Computed values

Compound; Case; Theory; Remark; Morse-corrected vibrational frequency [cm⁻¹]
α-cristobalite SiO2(101) with 4.9 single silanols per nm²; "band of the O-H stretch of weakly hydrogen-bonded OH bonded to Si (the lower in wavenumber of 2 such; one mode per cell) at the reacting site before the step O-H* + Hf(NEt2)4 → O-Hf(NEt2)3* + HNEt2, 1.6 nm² cell"; r²SCAN+rVV10; "such values missed their lab check in r2SCAN+rVV10; rough for a hydrogen-bonded group"; 3500